First-principles data

When TaWCo4 [F-43m] (no spin) is calculated with GGA-PBEsol (remark: doubtful: it includes the strain energy of another functional's geometry), the energy relative to the ferromagnetic start is 0.95 meV per Co atom. When Co3Pd [Imm2] (no spin) is calculated with LAK (remark: doubtful: it includes the strain energy of another functional's geometry), the energy relative to the ferromagnetic start is 1070 meV per Co atom. When trigonal LiCdCoF<sub>6</sub> [P-31c, no. 163] (NM calculation) is calculated with GGA-PBEsol, the energy relative to the ferromagnetic start is -245.1 meV per Co atom. When rhombohedral CoAl [R-3m, no. 166] (NM calculation) is calculated with r2SCAN meta-GGA (remark: doubtful: it includes the strain energy of another functional's geometry), the energy relative to the ferromagnetic start is 124.6 meV per Co atom. We ran WC on orthorhombic Na<sub>2</sub>CoGeO<sub>4</sub> [Pmn2<sub>1</sub>, no. 31] (magnetic moments reversed on every other (001) plane) (remark: doubtful: it includes the strain energy of another functional's geometry) and found that its energy relative to the ferromagnetic start is 2.68 meV per Co atom. When orthorhombic CoAuAg<sub>2</sub> [Pmm2, no. 25] (magnetic moments reversed on every other (010) plane) is calculated with DFT-LDA (remark: doubtful: it includes the strain energy of another functional's geometry), the energy relative to the ferromagnetic start is 14.25 meV per Co atom. When antiperovskite MgCCo<sub>3</sub> (magnetic moments reversed on every other (111) plane) is calculated with DFT-LDA (remark: doubtful: it includes the strain energy of another functional's geometry), the energy relative to the ferromagnetic start is 1.66 meV per Co atom. We ran DFT-LDA on tetragonal CoAgAl<sub>2</sub> [P4/mmm, no. 123] (NM calculation) (remark: doubtful: it includes the strain energy of another functional's geometry) and found that its energy relative to the ferromagnetic start is 1.99 meV per Co atom. We ran DFT-LDA on cubic Co [Fm-3m, no. 225] (magnetic moments reversed on every other (111) plane) (remark: doubtful: it includes the strain energy of another functional's geometry) and found that its energy relative to the ferromagnetic start is 236.6 meV per Co atom. When rhombohedral CoAg [R-3m, no. 166] (NM calculation) is calculated with r2SCAN meta-GGA (remark: doubtful: it includes the strain energy of another functional's geometry), the energy relative to the ferromagnetic start is 774.9 meV per Co atom. We ran r2SCAN meta-GGA on CoSO4 [Cmcm] (spins alternating (001) planes) (remark: doubtful) and found that its energy relative to the ferromagnetic start is -8.45 meV per Co atom. We ran DFT-LDA on rhombohedral Co<sub>3</sub>Zn<sub>2</sub> [R-3m, no. 166] (NM calculation) (remark: doubtful: it includes the strain energy of another functional's geometry) and found that its energy relative to the ferromagnetic start is 13.17 meV per Co atom. We ran GGA-PBE on L11 CoPt (NM calculation) (remark: doubtful: it includes the strain energy of another functional's geometry) and found that its energy relative to the ferromagnetic start is 382.1 meV per Co atom. When clinopyroxene CaCoSi<sub>2</sub>O<sub>6</sub> (NM calculation) is calculated with PBEsol+U (remark: doubtful: it includes the strain energy of another functional's geometry), the energy relative to the ferromagnetic start is 1060 meV per Co atom. When trigonal CoAg<sub>2</sub>Al<sub>3</sub> [P3m1, no. 156] (magnetic moments reversed on every other (10-10) plane) is calculated with BLYP (remark: doubtful: it includes the strain energy of another functional's geometry), the energy relative to the ferromagnetic start is 61.85 meV per Co atom. We ran DFT-LDA on Co6TaGeSi [P-6] (no spin) (remark: doubtful: it includes the strain energy of another functional's geometry) and found that its energy relative to the ferromagnetic start is 0.25 meV per Co atom.